| Compound | Case | Theory | Remark | Result |
|---|---|---|---|---|
| BaZrO3 (perovskite, 8 f.u. cell, 6 Ca in place of Ba) | one quasi-random cell, stress-free, space group P42mc | GGA-PBEsol | not checked against measurements | frequency of the lowest optical mode at Γ in the 40-atom cell without LO-TO splitting 44 1/cm; maximum zone-center optical frequency ω_max for the 40-atom cell excluding LO-TO splitting 770 1/cm |
| anatase TiO2 supercell of 16 formula units with 1 Sc and 1 V substituting for Ti | lowest arrangement found, stress-free, space group P1 | GGA-PBEsol | not checked against measurements | frequency of the lowest optical mode at Γ in the 48-atom cell without LO-TO splitting 62 1/cm; maximum zone-center optical frequency ω_max for the 48-atom cell excluding LO-TO splitting 876 1/cm |
| (Sc, Nb) co-doped SrTiO3 perovskite (1 Sc and 1 Nb on Ti sites per 8 f.u.) | lowest arrangement found, stress-free, space group P1 | GGA-PBEsol | not checked against measurements; functionals give different space groups | frequency of the lowest optical mode at Γ in the 40-atom cell without LO-TO splitting 40 1/cm; maximum zone-center optical frequency ω_max for the 40-atom cell excluding LO-TO splitting 830 1/cm |
| rutile polymorph of TiO2 | (001) film clamped to the lattice of IrO2, space group P42/mnm | GGA-PBEsol | not checked against measurements | frequency of the lowest optical mode at Γ in the 24-atom cell without LO-TO splitting 48 1/cm; maximum zone-center optical frequency ω_max for the 24-atom cell excluding LO-TO splitting 843 1/cm |
| (Al + F)-doped rutile TiO2 (8-f.u. cell, 1 Ti replaced with Al, 1 O replaced with F) | lowest arrangement found, stress-free, space group Cm | GGA-PBEsol | not checked against measurements | frequency of the lowest optical mode at Γ in the 24-atom cell without LO-TO splitting 63 1/cm; maximum zone-center optical frequency ω_max for the 24-atom cell excluding LO-TO splitting 810 1/cm |
| rutile (100) TiO2/GeO2 SL | 7 and 1 cation planes in turn, stress-free, space group P2/m | GGA-PBEsol | not checked against measurements | frequency of the lowest optical mode at Γ in the 48-atom cell without LO-TO splitting 51 1/cm; maximum zone-center optical frequency ω_max for the 48-atom cell excluding LO-TO splitting 798 1/cm |
| SrTiO3 (perovskite, 8 f.u. cell, 2 Sn in place of Ti) | one quasi-random cell, stress-free, space group Cc | GGA-PBEsol | not checked against measurements | frequency of the lowest optical mode at Γ in the 40-atom cell without LO-TO splitting 40 1/cm; maximum zone-center optical frequency ω_max for the 40-atom cell excluding LO-TO splitting 797 1/cm |
| anatase TiO2 with 2 Al for Ti and 2 Ta for Ti in 8 formula units | lowest arrangement found, stress-free, space group C222 | GGA-PBEsol | not checked against measurements | frequency of the lowest optical mode at Γ in the 24-atom cell without LO-TO splitting 65 1/cm; maximum zone-center optical frequency ω_max for the 24-atom cell excluding LO-TO splitting 847 1/cm |
| rs-MgO (16-f.u. supercell, 2 Mg replaced with Ba) | one quasi-random cell, stress-free, space group Fmm2 | GGA-PBEsol | not checked against measurements; the rock-salt cell is partly reconstructed | frequency of the lowest optical mode at Γ in the 32-atom cell without LO-TO splitting 76 1/cm; maximum zone-center optical frequency ω_max for the 32-atom cell excluding LO-TO splitting 585 1/cm |
| Ruddlesden-Popper-type Ca2ZrO4 | (001) film at -2% biaxial strain, space group Pbca | GGA-PBEsol | not checked against measurements | frequency of the lowest optical mode at Γ in the 28-atom cell without LO-TO splitting 81 1/cm; maximum zone-center optical frequency ω_max for the 28-atom cell excluding LO-TO splitting 765 1/cm |
| anatase TiO2 with 2 Nd for Ti and 1 O vacancy in 16 formula units | lowest arrangement found, stress-free, space group P1 | GGA-PBEsol | not checked against measurements | frequency of the lowest optical mode at Γ in the 47-atom cell without LO-TO splitting 50 1/cm; maximum zone-center optical frequency ω_max for the 47-atom cell excluding LO-TO splitting 867 1/cm |
| rs-MgO (16-f.u. supercell, 2 Mg replaced with Be) | one quasi-random cell, (111) film at +1% biaxial strain, space group P1 | GGA-PBEsol | not checked against measurements | frequency of the lowest optical mode at Γ in the 32-atom cell without LO-TO splitting 191 1/cm; maximum zone-center optical frequency ω_max for the 32-atom cell excluding LO-TO splitting 853 1/cm |
| rutile TiO2 with 1 Al for Ti and 1 interstitial Li in 8 formula units | lowest arrangement found, stress-free, space group P1 | GGA-PBEsol | not checked against measurements | frequency of the lowest optical mode at Γ in the 25-atom cell without LO-TO splitting 68 1/cm; maximum zone-center optical frequency ω_max for the 25-atom cell excluding LO-TO splitting 805 1/cm |
| anatase polymorph of TiO2 with 2 O-site vacancies and substitution of 4 Ti by Ga per 8 formula units | lowest arrangement found, stress-free, space group P1 | GGA-PBEsol | not checked against measurements; the anatase cell is probably only metastable; the anatase cell is partly reconstructed | frequency of the lowest optical mode at Γ in the 22-atom cell without LO-TO splitting 78 1/cm; maximum zone-center optical frequency ω_max for the 22-atom cell excluding LO-TO splitting 999 1/cm |
| CaTiO3 (perovskite, 8 f.u. cell, 7 Sn in place of Ti) | one quasi-random cell, stress-free, space group P-1 | GGA-PBEsol | not checked against measurements | frequency of the lowest optical mode at Γ in the 40-atom cell without LO-TO splitting 84 1/cm; maximum zone-center optical frequency ω_max for the 40-atom cell excluding LO-TO splitting 707 1/cm |
| perovskite-phase BaSnO3 | (110) film at +2% biaxial strain, space group Ibam | GGA-PBEsol | not checked against measurements; its symmetry isn't settled | frequency of the lowest optical mode at Γ in the 20-atom cell without LO-TO splitting 23 1/cm; maximum zone-center optical frequency ω_max for the 20-atom cell excluding LO-TO splitting 694 1/cm |